Task: estimate the DFT (PBEsol) result for Pca2₁ ZrO2 with Ba on 3.12% and Nb on 6.25% of the cation sites (zero pressure, single Zr29Nb2BaO64 SQS realization, lowest switching path found with all atoms free to move independently, 32 f.u.) (remark: not checked against measurements).
Answer: barrier height for polarization switching 29.2 meV per formula unit

Q: What does PBEsol on r2SCAN geometries give for the recoil ejection of Zn(SH) from the surface of zinc-blende ZnS(110), with one H2S for each top Zn, a third of them split into SH and H (Zn(SH) recoiling as a unit along the outward normal, bound to the surface by 3 Zn–S bonds, its Zn initially 2.71 Å below the uppermost atom, 1.22 nm² supercell at 0 K) (remark: not checked against measurements)?
A: The single-point removal energy of neutral Zn(SH) with no geometry optimization is 5.28 eV.